{"compound": "BiAuRb2", "space_group": "Cmcm", "method": "r²SCAN", "formation enthalpy [eV atom⁻¹]": -0.52}
{"compound": "YHS", "space_group": "P-6m2", "method": "HSE", "formation enthalpy [eV atom⁻¹]": -1.73}